With r2SCAN meta-GGA, we obtain for the Nb2CaBaK2O8(01-11) surface (P-3m1, No. 164) a surface energy of 0.54 J/m^2. Calculations on the ZnIrY(10-10) surface (P-62m, No. 189) with r2SCAN meta-GGA yield a surface energy of 1.44 J/m^2. With r2SCAN meta-GGA, we obtain for the V4N(01-17) surface (P3121, No. 152) a surface energy of 2.22 J/m^2. Calculations on the Rh4ScSi2(1 1 1) surface (Pnma, No. 62) with r2SCAN meta-GGA yield a surface energy of 2.17 J/m^2.